Within r²SCAN+rVV10, HfO2:Ce (Pca2₁, Ce on 6.25% of cation sites) (in-plane cell vectors of the polar phase's (111) plane scaled by -2% biaxial strain, own orientation of lowest energy, one special quasi-random Hf30Ce2O64 cell) is found to have an average Bader charge per Ce atom of 2.41 e, an average Bader charge per Hf atom of 2.73 e and an average Bader charge per O atom of -1.35 e.

Hf0.5Zr0.5O2:Ce (Pca2₁, Ce on 6.25% of cation sites) (in-plane cell vectors of the polar phase's (001) plane scaled by -1% biaxial strain, own orientation of lowest energy, one special quasi-random Hf15Zr15Ce2O64 cell) was studied in r²SCAN+rVV10, where its average Bader charge per Ce atom equals 2.41 e, its average Bader charge per Hf atom equals 2.73 e, its average Bader charge per Zr atom equals 2.69 e and its average Bader charge per O atom equals -1.34 e.

Within r²SCAN+rVV10, monoclinic (P21/c) ZrO2 with Ce on 6.25% of the cation sites (clamped to the polar phase's (111) plane at +1% biaxial strain, in its own lowest orientation, one quasi-random Zr30Ce2O64 cell) is found to have an average Bader charge per Ce atom of 2.40 e, an average Bader charge per Zr atom of 2.68 e and an average Bader charge per O atom of -1.33 e.

t-phase (P42/nmc) ZrO2 with Ce dopants on 12.5% of cation sites filling adjacent cation planes in turn, planes normal to b in the polar phase (σ = 0, Zr28Ce4O64 supercell) was studied in r²SCAN+rVV10, where its average Bader charge per Ce atom equals 2.42 e, its average Bader charge per Zr atom equals 2.69 e and its average Bader charge per O atom equals -1.33 e.

Within r²SCAN+rVV10, HfO2, tetragonal, S.G. P42/nmc, 12.5% of cation sites occupied by Ce (σ = 0, single SQS configuration, Hf28Ce4O64) (remark: the tetragonal cell is distorted, and is tetragonal only on average) is found to have an average Bader charge per Ce atom of 2.41 e, an average Bader charge per Hf atom of 2.73 e and an average Bader charge per O atom of -1.35 e.

non-polar orthorhombic (Pbcn) HfO2 with Ce on 12.5% of the cation sites, with the dopants filling adjacent cation planes in turn, normal to the polar phase's b axis (σ = 0, Hf28Ce4O64 supercell) was studied in r²SCAN+rVV10, where its average Bader charge per Ce atom equals 2.44 e, its average Bader charge per Hf atom equals 2.73 e and its average Bader charge per O atom equals -1.35 e.